DFT results

Task: estimate the optB88-vdW//rev-vdW-DF2 result for the elementary step MoI3* + * → MoI2* + I* on Mo(110) (remark: this method puts whole depositions too far uphill; a bond is so stretched that an adsorbate may be little more than its pieces).
Answer: ΔE_rxn (species adsorbed separately) -0.36 eV

Task: estimate the optB88-vdW//rev-vdW-DF2 result for cyclo[CH2CH2CH2CHCH2CH2CHCH]* → cod* + H* on Ir(211) (cod: 1,5-cyclooctadiene) (remark: not checked against measurements).
Answer: ΔE_rxn (species adsorbed separately) -0.70 eV

Task: estimate the rev-vdW-DF2 result for the reaction CH2CHO* → CHCHO* + H* on Cu(111) (remark: not checked against measurements).
Answer: ΔE_rxn (species adsorbed separately) 0.39 eV

Q: What does r²SCAN+rVV10//rev-vdW-DF2 give for the formation of MoOCl4* and NH* from MoO(NH)Cl4* on the Mo/N-terminated (001) facet of β-phase Mo2N (remark: this method puts whole depositions too far uphill)?
A: The ΔE_rxn (species adsorbed separately) is -2.16 eV.

Q: What does rev-vdW-DF2 give for the reaction CH3NC(CH3)O* + O* → CH3NC(CH2)O* + OH* on Ru(10-11) (remark: not checked against measurements)?
A: The ΔE_rxn (species adsorbed separately) is 0.33 eV.

Q: What does r²SCAN+rVV10//rev-vdW-DF2 give for the formation of TiI* and an adsorbed nitrogen atom from TiNI* on nitrogen/titanium-terminated TiN(100) (remark: this method puts whole depositions too far uphill)?
A: The ΔE_rxn (species adsorbed separately) is 3.14 eV.

Task: estimate the rev-vdW-DF2 result for *Al(CH3)2 + *TaBr5 → *Al(CH3)2Br + *TaBr4 on Al-terminated Al3Ta(110) (remark: this method puts whole depositions too far uphill).
Answer: ΔE_rxn (species adsorbed separately) -1.55 eV

Q: What does RPBE//rev-vdW-DF2 give for the reaction CH3NH2* → CH3NH* + H* on Si-terminated ZrSi2(021) (axes c < a < b) (remark: not checked against measurements)?
A: The ΔE_rxn (species adsorbed separately) is -0.93 eV.

Q: What does rev-vdW-DF2 give for the reaction cyclo[C(CH3)(O)CHCHCHCH]* → (MeCp)* + O* on Rh(111) (remark: not checked against measurements)?
A: The ΔE_rxn (species adsorbed separately) is -0.93 eV.

Q: What does rev-vdW-DF2 give for the reaction Al(N(CH3)2)2(acac)* → Al(N(CH3)2)(acac)* + N(CH3)2* on Al-terminated RuAl(100) (acac: acetylacetonate) (remark: this method puts whole depositions too far uphill)?
A: The ΔE_rxn (species adsorbed separately) is -0.05 eV.

Q: What does ωB97M-V//r²SCAN+rVV10 give for the reaction Mo(CO)6 → Mo(CO)5* + CO at a full inhibitor layer of (dimethylamino)trimethylsilane (bound by SiMe3(NMe2) + H* → SiC3H9* + C2H7N; 2.7 per nm²) on non-crystalline Al2O3 with 7.2 surface OH groups per square nanometer (1.11 nm² periodic slab model) (remark: not checked against measurements; one patch of a glass that a learned potential made; the slab has a lower form)?
A: The adsorbed-product state energy with respect to the isolated reactants is 1.21 eV.

Q: What does ωB97M-V//r²SCAN+rVV10 give for the reaction O-H* + HfCl4 → O-HfCl3* + HCl at a full inhibitor layer of acetic acid (bound by AcOH + OH* → C2H3O2* + H2O; 4.1 per nm²), less one molecule per cell, on a-MoO3 surface (4.1 OH nm⁻²) representing the native oxide of molybdenum (1.46 nm² periodic slab model) (remark: not checked against measurements; a structure isn't fully relaxed; one patch of a glass that a learned potential made; the reference layer relaxed to a lower form)?
A: The reaction energy between isolated reactants and isolated products is -0.87 eV.